When VPb2Cl6 (space group #12) is calculated with r2SCAN+rVV10, the mean distance between the chlorine site and the 3 closest atoms is 2.797 Å.